Calculated properties

Q: What does DFT (r2SCAN) give for magnesium cobalt germanide (MgCoGe) [P4/nmm, No. 129] (remark: With all its spins parallel, the crystal lies 0.62 meV per spin above this order in r2SCAN, which is far less than in the model. So its spins don't follow the model, and none of these values can be relied on)?
A: The Weiss temperature θW is -161 K.

Q: What does DFT (r2SCAN) give for RbTa3O6(SeO3)2 [P-3m1, No. 164]?
A: The enthalpy of formation is -2.31 eV per atom.

Q: What does DFT (r2SCAN) give for Ti2Mo6Al [C2/m]?
A: The absorption cross section per particle volume (C_abs/V) for a small sphere immersed in water, 400 to 700 nm is 9.6 μm²/μm³ and the absorption cross section per particle volume (C_abs/V) for a small sphere immersed in water, 700 to 1350 nm is 3.3 μm²/μm³.

Q: What does DFT (r2SCAN) give for the La-Mg-Zn compound La6MgZn5 [Immm, No. 71]?
A: The occupation n_5d per La atom is 2.7, the centre of gravity of the occupied La 5d states with respect to the Fermi energy is -1.47 eV, the occupation n_4f per La atom is 0.1, the centre of gravity of the occupied La 4f states with respect to the Fermi energy is -0.87 eV, the occupation n_3d per Zn atom is 9.9 and the centre of gravity of the occupied Zn 3d states with respect to the Fermi energy is -7.15 eV.